{"compound": "titanium arsenide", "space_group": "Fm-3m", "method": "DFT-LDA", "E_f [eV atom⁻¹]": -0.92, "measured": "TiAs (P63/mmc): formation enthalpy = -149.7 kJ/mol"}